First-principles data

[r2SCAN] hexagonal Al2Pd4YLa (space group #187), neutral Y-on-Pd antisite defect (YPd) (11-fold site), 32-atom cell: mean radial displacement of the defect's first coordination shell (positive outward) = 0.109 angstrom, maximum change in position of a host atom = 0.328 angstrom
[PBEsol] rhombohedral Ti2LaCaO6 (space group #155), neutral Ti-site vacancy (VTi), 40-atom cell: mean radial displacement of the defect's first coordination shell (positive outward) = 0.160 angstrom, maximum change in position of a host atom = 0.671 angstrom
[r2SCAN] Au12In3Bi (space group Amm2), neutral Au vacancy (site 4 of 7), 32-atom cell: mean radial displacement of the defect's first coordination shell (positive outward) = -0.074 angstrom, maximum change in position of a host atom = 0.340 angstrom
[r2SCAN] Sc4Pd3In (space group R-3m), neutral Pd-on-In antisite, 32-atom cell: mean radial displacement of the defect's first coordination shell (positive outward) = -0.026 angstrom, maximum change in position of a host atom = 0.119 angstrom
[r2SCAN] cubic PtGeTe (space group #198), neutral Ge-site vacancy (VGe), 24-atom cell: mean radial displacement of the defect's first coordination shell (positive outward) = -0.007 angstrom, maximum change in position of a host atom = 0.321 angstrom
[PBEsol] zinc-blende gallium nitride, neutral Ga-site vacancy (VGa), 32-atom cell: mean radial displacement of the defect's first coordination shell (positive outward) = 0.181 angstrom, maximum change in position of a host atom = 0.181 angstrom
[r2SCAN+D3(BJ)] trigonal ordered In0.75Ga0.25Se0.5S0.5 (space group #156), neutral Ga-on-Se antisite defect (GaSe) (site 2 of 4), 48-atom cell: mean radial displacement of the defect's first coordination shell (positive outward) = -0.301 angstrom, maximum change in position of a host atom = 0.561 angstrom
[r2SCAN] tetragonal LaBaTe2 (space group #123), neutral La-site vacancy (VLa), 32-atom cell: mean radial displacement of the defect's first coordination shell (positive outward) = 0.147 angstrom, maximum change in position of a host atom = 0.204 angstrom
[r2SCAN] ZrTaCo4 (space group F-43m), neutral Co vacancy, 24-atom cell: mean radial displacement of the defect's first coordination shell (positive outward) = -0.011 angstrom, maximum change in position of a host atom = 0.190 angstrom
[r2SCAN] YZr3N4 (space group Cmmm), neutral N vacancy (next to 2 Y and 4 Zr), 32-atom cell: mean radial displacement of the defect's first coordination shell (positive outward) = 0.062 angstrom, maximum change in position of a host atom = 0.114 angstrom
[r2SCAN] orthorhombic HgAg2GeS2Te2 (space group #42), neutral Hg-site vacancy (VHg), 32-atom cell: mean radial displacement of the defect's first coordination shell (positive outward) = -0.147 angstrom, maximum change in position of a host atom = 0.456 angstrom
[r2SCAN] HfZrPd4In2 (space group P-6m2), neutral In-on-Pd antisite (next to 3 Hf, 3 In, 4 Pd and 1 Zr), 32-atom cell: mean radial displacement of the defect's first coordination shell (positive outward) = 0.078 angstrom, maximum change in position of a host atom = 0.252 angstrom
[r2SCAN] tetragonal Sn4Cu3AgCa2 (space group #115), neutral Cu-on-Sn antisite defect (CuSn) (site 1 of 3), 30-atom cell: mean radial displacement of the defect's first coordination shell (positive outward) = -0.090 angstrom, maximum change in position of a host atom = 0.138 angstrom
[r2SCAN] monoclinic manganese tungstate (space group #13), neutral W-site vacancy (VW), 24-atom cell: mean radial displacement of the defect's first coordination shell (positive outward) = 0.297 angstrom, maximum change in position of a host atom = 0.391 angstrom
[r2SCAN] GaAl5PAs5 (space group R3), neutral Al vacancy (site 3 of 3), 24-atom cell: mean radial displacement of the defect's first coordination shell (positive outward) = -0.121 angstrom, maximum change in position of a host atom = 0.166 angstrom
[r2SCAN+D3(BJ)] trigonal SnHfS2Te2 (space group #156), neutral Sn-on-Hf antisite defect (SnHf), 24-atom cell: mean radial displacement of the defect's first coordination shell (positive outward) = -0.029 angstrom, maximum change in position of a host atom = 0.181 angstrom